r²SCAN+rVV10 predicts that RaCe2Te3 (P-3m1) has an E_f of -1.8 eV/atom.

r²SCAN predicts that triclinic CoNiZr2 (P-1) has an E_f of -0.3 eV/atom.

r²SCAN gives orthorhombic Au2Ge4Pd2Sr3 (Immm) an E_f of -0.8 eV/atom.

r²SCAN predicts that tetragonal AgMg4Zn (I422) has an E_f of -0.1 eV/atom.

r²SCAN gives monoclinic LuO4Ru (P21/c) an E_f of -2.3 eV/atom.

r²SCAN+U predicts that tetragonal MnO6PtSn (P42nm) has an E_f of -1.5 eV/atom.

r²SCAN predicts that CsRbUO4 (I4mm) has an E_f of -2.8 eV/atom.

r²SCAN gives monoclinic HfPt8Rh2 (C2/m) an E_f of -0.4 eV/atom.

r²SCAN gives SrCu2Au10 (Fmmm) an E_f of -0.2 eV/atom.

r²SCAN gives monoclinic CuH3Li2 (C2/c) an E_f of -0.3 eV/atom.

r²SCAN+U+rVV10 gives monoclinic AuCl6MnRb (C2) an E_f of -1.2 eV/atom.

r²SCAN+U gives tetragonal CrMg30NiO32 (P4/mmm) an E_f of -2.9 eV/atom.

r²SCAN+U predicts that monoclinic Br6InK2U (C2/m) has an E_f of -1.6 eV/atom.

r²SCAN gives orthorhombic Ba4Ir3O10 (Cmce) an E_f of -2.0 eV/atom.

r²SCAN+rVV10 predicts that monoclinic SbZn (P21/c) has an E_f of 0.0 eV/atom. Experimentally, SbZn (rhombic, Pbca) has a formation enthalpy of -19 kJ/mol (298 K).

r²SCAN+U predicts that Li3NiOF3 (P4/mmm) has an E_f of -2.6 eV/atom.

r²SCAN+rVV10 predicts that orthorhombic O6P2Sn (Pbca) has an E_f of -2.2 eV/atom.

r²SCAN gives Sc2AuAl (P4/mmm) an E_f of -0.6 eV/atom.

r²SCAN gives V2Mo2Cr (Cmcm) an E_f of 0.0 eV/atom.

r²SCAN gives orthorhombic In5Sc3 (Cmmm) an E_f of -0.5 eV/atom.

r²SCAN+rVV10 gives rhombohedral AlNb4Te8 (R3m) an E_f of -0.6 eV/atom.

r²SCAN gives monoclinic C3Nb2P3V4 (C2/c) an E_f of -0.8 eV/atom.

r²SCAN predicts that tetragonal Au2Cu9Zn (P4/mmm) has an E_f of 0.0 eV/atom.

r²SCAN predicts that monoclinic CrLaN4Y (P21/m) has an E_f of -1.3 eV/atom.